{"compound": "Fr2BaSrF6", "space_group": "No. 225", "method": "DD-RSH-CAM", "computed band gap [eV]": 11.13}
{"compound": "Li4SnSiS6", "space_group": "No. 8", "method": "HISS", "computed band gap [eV]": 4.13}